DFT results

At the r2SCAN level, the zinc bismuth oxide ZnBi2O4 in C2/m shows a V/N of 15.3 Å3/atom.